## WRu3 (space group P6_3/mmc)
rVV10 results
remark: doubtful: it includes the strain energy of another functional's geometry
formation energy: -0.02 eV/atom